Simulation summary

Crystal, Space group, Case, Theory, Remark, Result
gas-phase reaction BH2(tBu) → BH2 + tBu, -, -, ωB97M(2)//PBE0-D3(BJ), not checked against measurements, reaction enthalpy for bond cleavage at 298 K 406.8 kJ/mol
isolated slab with 5 metal-atom layers built from bulk P21/c ZrO2 in the (-111) orientation, -, with 4 HF taken up on each face per 44 Å² cell, r2SCAN+rVV10, the same calculation in HSE06 missed its lab check; sensitive to the arrangement of H; the k-mesh can miss a band edge, "IP (bulk VBM, average of both sides) 6.75 eV"
the reaction H2O* → OH* + H* on Si-terminated CoSi2(111) precovered with 10.8 O per nm², -, 1.12 nm² cell, harmonic transition-state theory on rev-vdW-DF2, "this method missed its lab check on clean surfaces' barriers; the surface itself rearranges; the layer rearranges into a lower form than its reference; the layer has a lower arrangement that the search missed; the barrier may be too high, as the path starts above the reactants' lowest state; counts from the reactant's rearranged layer; the top may be too high, as its layer is in a higher form than the reactant's; may include a further rebuilding of the surface; may be too fast, as any rise to the separated fragments isn't counted", log10 k_fwd (s⁻¹) at 200 °C -2.8; log10 k_fwd (s⁻¹) at 300 °C -0.1; log10 k_fwd (s⁻¹) at 400 °C 1.8
gas-phase EI fragmentation YCl3 + e⁻ → [YCl2]⁺ + Cl + 2e⁻, -, -, r2SCAN-D4//ωB97X-D3(BJ), not checked against measurements, thermodynamic energy threshold E_thr at 0 K 11.84 eV
"GaN(0001), with H on three in four of the top Ga atoms", -, "band of the bend of GaH bonded to three N (9 modes per cell), 1.0 nm² cell", r2SCAN+rVV10, the slab has an unscreened polarization field, harmonic vibrational frequency (intensity-weighted average) 550 cm⁻¹; harmonic frequency with H replaced by D 390 cm⁻¹
nitrogen vacancy near the interface of (0001)-oriented Al0.25Ga0.75N with Al2O3, -, "6.1 Å into the Al0.25Ga0.75N from interface 2, the N face, (000-1), of Al0.25Ga0.75N against Al2O3, total charge +2, reaction: H in the N vacancy → the vacancy + H on a nearby anion", DFT (r2SCAN), one path at one site in one model; not checked against measurements, forward barrier height 2.24 eV
Al2O3, "R-3c, no. 167", "mode I cleavage on (10-11), corundum-type structure, cut between atomic planes 0.44 Å apart, with O outermost on both sides", DFT (r2SCAN), on a k-mesh that may miss the band edges, computed energy gap Eg with the separation across the cleavage plane rigidly increased by 0.15 Å 6.87 eV; computed energy gap Eg with the separation across the cleavage plane rigidly increased by 0.3 Å 6.39 eV; computed energy gap Eg with the separation across the cleavage plane rigidly increased by 0.45 Å 5.85 eV; computed energy gap Eg with the separation across the cleavage plane rigidly increased by 0.51 Å 5.62 eV; computed energy gap Eg with the separation across the cleavage plane rigidly increased by 0.6 Å 5.28 eV; computed energy gap Eg with the separation across the cleavage plane rigidly increased by 0.8 Å 4.57 eV
surface reaction CH2CCC_ads → CHCCC_ads + H_ads on single-crystal Ru(0001), -, -, harmonic transition-state theory on rev-vdW-DF2, this method missed its lab check on barriers, "log10 k_fwd (s⁻¹) at 200 °C 8.1; log10 k_fwd (s⁻¹) at 300 °C 9.0; log10 k_fwd (s⁻¹) at 400 °C 9.7; log10 of the reverse rate coefficient in s⁻¹ per surface site at 300 °C, for unit coverages of the reacting species 6.6"
(4-21) symmetric tilt boundary in a Σ21 [11-2] bicrystal of fcc Rh, -, -, RPBE, the same calculation in r2SCAN missed its lab check, grain boundary energy 1.316 J/m2
the gas-phase dissociation CH2=NH → H2CN + H, -, parent molecule: methanimine, CCSD(T)//ωB97X-D3(BJ), not checked against measurements, "bond strength (BDE, 0 K) 3.71 eV"
rhombohedral YOF, "R-3m, no. 166", C in an interstitial position (C_{i}), DD-RSH-CAM, a lower state may be missing; the host's gap may be too wide; this method missed its lab check, (+2/+4) transition level above the valence band 4.30 eV; (+2/+4) transition level below the conduction band 4.22 eV; (+1/+2) double donor level above the valence band 4.65 eV; (+1/+2) double donor level below the conduction band 3.87 eV; (0/+1) donor level above the valence band 5.44 eV; (0/+1) donor level below the conduction band 3.09 eV
monoclinic HfO2, "P21/c, no. 14", "N in an interstitial position (N_{i}), net spin 0 μB at charge -1 and 1 μB at charge -2", HISS, a lower electronic state was found; one charge is never the lowest (negative U); one vibration describes it poorly; from an extrapolated curve; such values missed their lab check, "Huang–Rhys factor on the q = -2 potential energy surface, starting from the q = -1 structure 120"
monoclinic (P21/c) HfO2 with Sc on 6.25% of the cation sites and compensating vacancies on 1.56% of the O sites, -, "clamped to the polar phase's (001) plane at +1% biaxial strain, in its own lowest orientation, one quasi-random Hf30Sc2O63 cell", r2SCAN+rVV10, -, mean Bader charge on Sc atoms 2.11 e; mean Bader charge on Hf atoms 2.72 e; mean Bader charge on O atoms -1.36 e
the reaction SiCl2I* → SiClI* + Cl* on Co/Si-terminated CoSi(100), -, -, harmonic transition-state theory on RPBE//rev-vdW-DF2, -, "log10 k_fwd (s⁻¹) at 200 °C 9.4; log10 k_fwd (s⁻¹) at 300 °C 10.0; log10 k_fwd (s⁻¹) at 400 °C 10.4; log10 of the reverse rate coefficient in s⁻¹ per surface site at 300 °C, for unit coverages of the reacting species 11.6"
the aqueous reaction H3PO4 + Zr(OH)3(OZrF3) → ZrF3(OP(O)(OH)2) + Zr(OH)4, -, "undissociated molecules at 1 mol/L in pure water, no explicit solvent", PBE0-D3(BJ)/SMD//B3LYP-D4, checked against only a few measurements, ΔG_rxn at 25 °C 3.2 kJ/mol
surface reaction AlHI2_ads → AlI2_ads + H_ads on single-crystal Cu(111), -, -, rev-vdW-DF2, -, "length of the breaking Al-H bond in the transition state 2.12 angstrom; transition-state imaginary-mode wavenumber with immobile slab atoms, sign dropped 414 cm⁻¹; q_ads(TS), net Bader charge 0.22 e; zero-point vibrational energy correction to the forward reaction barrier -0.05 eV"
amorphous InGaZnO4 (cooled at 3 K/ps), -, "Zn atom (neighbours O at 1.95, 1.97 and 2.03 Å; H at 1.61 Å; nearest metal Zn at 2.80 Å; 1.61 Å from the defect) at interstitial H (charge -1; as H on metal; nearest metals Zn at 1.6 Å, Zn at 1.9 Å, In at 2.5 Å, Zn at 2.7 Å and In at 2.8 Å)", DFT (r2SCAN), such values missed their lab check; a learned potential made the glass; usually not the lowest form at this charge; includes a lasting rearrangement of the glass, ⁶⁷Zn quadrupolar coupling constant C_Q -5.9 MHz; EFG asymmetry parameter η 0.55
"atomic F adsorbed on fluorinated rutile GeO2(110), with 5.6 terminal F and 5.6 bridging F per nm²", -, coverage 0.93 per nm², rev-vdW-DF2//r2SCAN+rVV10, not checked against measurements; depends on the slab's thickness, "adsorption energy, negative when adsorption is favourable -0.25 eV; binding energy relative to ½ F2 (negative = more stable than ½ F2) 0.93 eV"
gas-phase dissociation Ga(allyl)Me2 → GaMe2 + allyl, -, -, CCSD(T)//ωB97X-D3(BJ), not checked against measurements, "bond strength (BDE, 0 K) 2.65 eV"
beta-Si3N4, -, "Ti at the Si position (TiSi), in its lowest form at each charge", DFT (r2SCAN), the supercell may bias an open shell's anisotropy; not checked against measurements, "P_min (q = -2, EF at VBM), lowest principal value of the elastic dipole tensor Pij (P > 0 for expansion) 9.1 eV; middle principal elastic dipole moment at charge -2, Fermi level at VBM (sign convention: positive expands the crystal) 22.8 eV; most positive principal value of the elastic dipole tensor for charge state -2, Fermi level pinned at the VBM (positive for an expansive defect) 24.2 eV"
gaseous Nb(CH3)3Cl2, -, -, ωB97X-D3(BJ), -, μ 0.05 D
amorphous In-Zn oxide (In:Zn = 1:3), -, "O atom (neighbours Zn at 1.87 Å (which has 3 O), Zn at 2.06 Å (5 O), In at 2.09 Å (5 O), Zn at 2.13 Å (5 O); 2.45 Å from the defect) at an O vacancy (charge +2; the missing O was bonded to 1 In and 3 Zn; nearest metals Zn at 2.0 Å, Zn at 2.3 Å, In at 2.6 Å, Zn at 2.7 Å and Zn at 3.3 Å), 1 eV broadening, energy scale calibrated to ZnO's measured peak", LAK with a full core hole on r2SCAN geometries, such values missed their lab check; a learned potential made the glass, "rising-edge energy at 0.25 Mb in the O K-edge absorption spectrum 531.52 eV; E_centroid (O K-edge XAS, 528–548 eV) 538.68 eV; O K-edge XANES peak energy (peak 1 of 4) 533.3 eV; hν at the 2nd of 4 O K-edge absorption maxima 539.6 eV; O K-edge XANES peak position (peak 3 of 4) 541.5 eV; O K-edge NEXAFS peak position (4th of 4) 546.1 eV"
a-Si:H supercell of composition H12Si108 (hydrogen atomic fraction 10%), -, "one triplet O2 molecule, at one cell's lowest site, centred 2.8 Å from the nearest atom of the undisturbed glass, closest contact O to Si 2.49 Å, at rest", r2SCAN+rVV10, "a learned potential made the glass; the search can miss sites where the gas takes an electron or reacts; for the intact gas, which may also react with the glass; the gas is partly an ion, which semilocal DFT favours; some of the gas's spin passes to the glass", net Bader charge on the molecule -0.54 e; spin moment on the molecule normalized to the free-molecule value 0.71; guest molecule bond length 1.284 angstrom; maximum atomic displacement of the glass 0.10 angstrom; distortion energy of the glass matrix 0.03 eV
"aqueous conversion of [Y(H3SiO4)(H2O)7]²⁺ (dodecahedral, singlet, ligand bound by 1 O, protonated at O ×3) to [Y(H3SiO4)(H2O)6]²⁺ (capped trigonal prismatic, singlet, ligand bound by 1 O, protonated at O ×3)", -, "balanced by liquid water; ligand, in any protonation state: silicate", ωB97M-V/SMD//B3LYP-D4 with no outer waters, not checked against measurements, standard Gibbs energy change at 25 °C 7.5 kJ/mol